Computed values

Task: estimate the HSE06-D3(BJ)//r2SCAN+rVV10 result for the reaction O-AlEt2* + N2O → O-AlEt(OEt)* + N2 (oxidant's insertion; following O-H* + AlEt3 → O-AlEt2* + C2H6; the grafted Al is bonded to one O and one OH of the surface) on α-cristobalite SiO2(101) with 4.9 single silanols per nm² (1.63 nm² cell).
Answer: vacuum-referenced LUMO level of the slab after the step and desorption of any gaseous product -1.34 eV

Task: estimate the r2SCAN+rVV10 result for the etch step (*Ge)SiH2Cl + HF(g) → *GeH + SiH2ClF(g) (HF breaking the last Si-Ge back bond) on hydrogen-terminated germanium (111) with one Ge-H bond per top-layer atom (1.25 nm² cell) (remark: its k-points omit Γ, so the gap may be too wide).
Answer: E_LUMO − E_vac of the slab (after the step, any gaseous product desorbed) -3.20 eV